Computed values

Task: estimate the PBEsol result for 2H delafossite AgAlO₂ (+1.12% shear strain between [11-20] and [0001]).
Answer: lowest optical phonon at the zone centre (negative if imaginary) 50.83 cm⁻¹, mean lattice thermal conductivity at 300 K 40.48 W/(m K), lattice thermal conductivity across the c axis at 300 K 43.71 W/(m K), lattice thermal conductivity along the c axis at 300 K 34.02 W/(m K) and mean lattice thermal conductivity at 300 K with a single isotope of each element 40.99 W/(m K)

Q: What does PBEsol give for BaMg₄La intermetallic (F4̄3m, #216)?
A: The lowest optical phonon at the zone centre (negative if imaginary) is 70.94 cm⁻¹, the electron-phonon coupling constant λ is 0.523 and the electrons' mean free path at 300 K is 3.495 nm.